DFT results

compound, space group, system, method, remark, result
intermetallic HoZn2, Imma, "(0 0 1) slab, terminated by 2 Zn over Ho", DFT-r2SCAN, -, work function 4.13 eV
intermetallic TiW7, Im-3m, "(2 1 1) slab, terminated by half a plane of W over TiW3", DFT-r2SCAN, -, surface energy γ 3.76 J m⁻²
nickel tin oxide NiSnO3, R3c, "(11-20) slab, terminated by O over 2 O, from the bulk band edges", DFT-HSE06, -, conduction band minimum below the vacuum level 5.32 eV
barium tin oxide BaSnO2, P21/c, "(1 0 0) slab, terminated by O over Sn and O, from the bulk band edges", DFT-HSE06, -, conduction band minimum below the vacuum level 3.35 eV
Ru0.5Al3.5C3, R-3m, random alloy, DFT-r2SCAN, -, enthalpy of formation -0.03 eV per atom
La2O2S3Sn, Pnma, "(0 0 1) slab, terminated by half a plane of La4S6 over Sn, from the bulk band edges", DFT-r2SCAN, -, ionization potential 4.98 eV
Li2HPO3·H2O, P21/c, "V(Li) center, site 4e at 0.31 0.16 0.44", r²SCAN+rVV10 with HSE06 band edges, further charges may be stable, unpaired electron number in the q = 0 state 1; unpaired electron number in the q = -1 state 0.00
intermetallic Tb5Tl3, I4/mcm, "(1 1 0) slab, terminated by Tb2Tl2 over 2 Tb", DFT-r2SCAN, -, work function 3.85 eV
perovskite LaO3Tm, -, La(Tm) center, DD-RSH-CAM, 4f levels left out, charge-state transition level (0/-1) referenced to the VBM 6.29 eV; charge-state transition level (0/-1) under the CBM 1.46 eV; charge-state transition level (-1/-2) referenced to the VBM 6.47 eV; charge-state transition level (-1/-2) under the CBM 1.27 eV; charge-state transition level (-2/-3) referenced to the VBM 6.54 eV; charge-state transition level (-2/-3) under the CBM 1.21 eV
wurtzite GaN, -, "Li hopping between interstitial positions, +1 charge state", CCSD(T) embedded in RPA+, this method missed its lab check, activation energy for migration along [0 0 1] 1.21 eV
Wadsley–Roth Nb9O25P, I-4, "(1 2 0) slab, terminated by O over O, O, O and O, from the bulk band edges", DFT-HSE06, -, conduction band minimum below the vacuum level 5.36 eV
Ca2SSe, R-3m, "(10-17) slab, terminated by half a plane of S over Ca", DFT-r2SCAN, -, outward shift δz of outer S atoms with respect to mid-slab -0.01 angstrom